formula	symmetry	method	B_0 [GPa]
Y-Au-In compound YAuIn2	I4/mmm	r²SCAN	73